With HSE, we obtain for potassium tetraperoxotantalate(V) (K3Ta(O2)4) (I-42m) a calculated min. direct gap of 5.62 eV.
Calculations on MoZn3In8Sn4Sb15Se (Cm) with HSE yield a calculated min. direct gap of 0.56 eV.